Computed values

Nb3W in Pm-3n, +1.12% shear strain between [001] and [110]; HSE06 hybrid DFT (remark: without LO-TO splitting); highest zone-center phonon frequency 244 cm⁻¹
Sr2GeO4 in P21/m; r2SCAN meta-GGA (remark: without LO-TO splitting); highest zone-center phonon frequency 748 cm⁻¹
Ir2B3 in P63/mmc; PET-OMAD-S (machine-learned potential) (remark: without LO-TO splitting); highest zone-center phonon frequency 660 cm⁻¹
Nb8Cr in I4/mmm; SevenNet-0 (machine-learned potential) (remark: without LO-TO splitting); highest zone-center phonon frequency 186 cm⁻¹
A15 V3Si in Pm-3n, -1% uniaxial strain along [110]; DFT (PBEsol) (remark: without LO-TO splitting); highest zone-center phonon frequency 363 cm⁻¹
V3Ge2Sn in Imm2; r2SCAN meta-GGA (remark: doubtful; without LO-TO splitting); highest zone-center phonon frequency 314 cm⁻¹
Na3SbSe4 in I-42m; PET-OMAD-S (machine-learned potential) (remark: without LO-TO splitting); highest zone-center phonon frequency 248 cm⁻¹
Heusler FeCo2Ge; DFT-LDA (remark: without LO-TO splitting); highest zone-center phonon frequency 255 cm⁻¹
Y3RhAl3Sn2 in P-62m; HSE06 hybrid DFT (remark: without LO-TO splitting); highest zone-center phonon frequency 335 cm⁻¹
ZrRuIrAl in F-43m; rev-vdW-DF2 (remark: without LO-TO splitting); highest zone-center phonon frequency 279 cm⁻¹
BaMg2N2 in P-3m1; HSE06 hybrid DFT (remark: without LO-TO splitting); highest zone-center phonon frequency 507 cm⁻¹
ordered CaCuAs0.5Sb0.5 in P-6m2; MACE-MPA-0 (machine-learned potential) (remark: without LO-TO splitting); highest zone-center phonon frequency 219 cm⁻¹
Hf4AuZn in Cmmm; GAM (remark: without LO-TO splitting); highest zone-center phonon frequency 173 cm⁻¹
Sc3Y2N5 in I4/mmm; DFT (PBEsol) (remark: without LO-TO splitting); highest zone-center phonon frequency 626 cm⁻¹
TiNbCu2Si4 in P4mm; PET-OMAD-S (machine-learned potential) (remark: without LO-TO splitting); highest zone-center phonon frequency 366 cm⁻¹
Pd2CuSn4 in R-3m, at 3 GPa; DFT (PBEsol) (remark: without LO-TO splitting); highest zone-center phonon frequency 237 cm⁻¹
Ca3Lu4O9 in R32; DFT (PBEsol) (remark: without LO-TO splitting); highest zone-center phonon frequency 663 cm⁻¹
VRuPtPd in Pmmm; PET-MAD-S 1.6 (machine-learned potential) (remark: without LO-TO splitting); highest zone-center phonon frequency 234 cm⁻¹
Mg2LaAs2 in P-3m1; r2SCAN meta-GGA (remark: without LO-TO splitting); highest zone-center phonon frequency 276 cm⁻¹
BeMg3STe3 in R3m; HSE06 hybrid DFT (remark: without LO-TO splitting); highest zone-center phonon frequency 428 cm⁻¹
RuSn2 in I4/mcm, +2% biaxial strain in the (110) plane; PET-OMAD-S (machine-learned potential) (remark: without LO-TO splitting); highest zone-center phonon frequency 220 cm⁻¹
Ti2AlO in P63/mmc; DFT (PBEsol) (remark: without LO-TO splitting); highest zone-center phonon frequency 527 cm⁻¹
ordered In1.5Al0.5Te3 in R3; MACE-MPA-0 (machine-learned potential) (remark: without LO-TO splitting); highest zone-center phonon frequency 183 cm⁻¹
BaRuIn3 in Pm-3m; HSE06 hybrid DFT (remark: without LO-TO splitting); highest zone-center phonon frequency 254 cm⁻¹
KNa2P in Fm-3m; PBEsol+D3(BJ) (remark: without LO-TO splitting); highest zone-center phonon frequency 192 cm⁻¹
SrLaNS in R3m; r2SCAN meta-GGA (remark: without LO-TO splitting); highest zone-center phonon frequency 385 cm⁻¹
Ti2V2CN3 in Cmmm; PET-OMat-S (machine-learned potential) (remark: without LO-TO splitting); highest zone-center phonon frequency 696 cm⁻¹
Au2Ag3 in R-3m; r2SCAN meta-GGA (remark: without LO-TO splitting); highest zone-center phonon frequency 155 cm⁻¹
Sr2MgPbTe4 in P2/m; r2SCAN meta-GGA (remark: without LO-TO splitting); highest zone-center phonon frequency 175 cm⁻¹
MgHgZnSe3 in Cm; r2SCAN meta-GGA (remark: without LO-TO splitting); highest zone-center phonon frequency 287 cm⁻¹
GePb2Te3 in P-3m1; r2SCAN meta-GGA (remark: without LO-TO splitting); highest zone-center phonon frequency 139 cm⁻¹
WHfTiO6 in P312; DFT (PBEsol) (remark: without LO-TO splitting); highest zone-center phonon frequency 655 cm⁻¹